DFT results

Crystal & Symmetry & Case & Functional & Remark & Result \\
\hline
Nb$_{4}$CN & C2/m & - & r2SCAN & - & density of states within about 0.2 eV of the Fermi energy 0.423 states/eV per atom; ħω_p (directional average) 4.956 eV; directionally averaged resistivity–mean free path product 11.75 10⁻¹⁶ Ω m² \\
Zn$_{2}$Si$_{2}$P$_{3}$Sb & C2 & - & SevenNet-l3i5 (machine-learned potential) & - & lowest ω$_{opt}$(Γ) (< 0 if imaginary) 83.46 cm-1 \\
InAl$_{3}$AsSb$_{3}$ & Cm & at 2 gigapascals & PET-OMat-S (machine-learned potential) & - & cell volume per atom 28.7 A^3/atom \\
ThOHI & R-3m & - & r2SCAN+rVV10 & doubtful: it includes the strain energy of another functional's geometry & formation energy per atom -2.43 eV atom⁻¹ \\
Rb$_{6}$OTe$_{2}$ & Fm-3m & using the Cs$_{6}$OTe$_{2}$ cell parameters & r2SCAN+D3(BJ)-ATM & - & average high-frequency dielectric constant 3.765; mean long-wavelength refractive index 1.940; signed birefringence (n$_{ε}$ − n$_{ω}$) 0.000 \\
ZnGeAsSb & Cc & - & r2SCAN & - & hole effective mass m$_{h}$* harmonically averaged over directions 0.053 m₀ \\
CsLaLuF$_{7}$ & Amm2 & - & PBEsol & - & arithmetic mean of the Voigt and Reuss shear moduli 20.19 GPa; Young's modulus E in the Hill approximation 53.83 GPa; Poisson's ratio (Voigt–Reuss–Hill average) 0.333; aggregate compressional wave velocity V$_{P}$ 3.949 km s⁻¹; transverse elastic wave velocity in the polycrystal 1.977 km s⁻¹ \\
Sr$_{3}$As$_{2}$ (strontium arsenide) & P-3m1 & - & HSE06 & doubtful: it relaxed to a cell whose proportions differ from the given one's by over 8% & cell volume per atom 33.7 A^3/atom \\
AuAlSnS4 & I-4 & - & r2SCAN+SOC & - & formation energy per atom -0.62 eV atom⁻¹ \\
MoCuAl & Fmmm & using the RuCuAl cell parameters & LDA & - & density of states within about 0.2 eV of the Fermi energy 0.496 states/eV per atom \\
ZrVNb$_{2}$N$_{4}$ & P3m1 & - & TPSS & - & density of states within about 0.2 eV of the Fermi energy 0.270 states/eV per atom \\
Hg$_{2}$SSe & P-4m2 & - & PET-MAD-S 1.6 (machine-learned potential) & - & highest phonon frequency at q = 0 for the cell used in the calculation 252.0 cm-1 \\